monoclinic aluminum indium gallium nitride (AlInGa₆N₈) (Cm) by MS2 → computed band gap 1.7 eV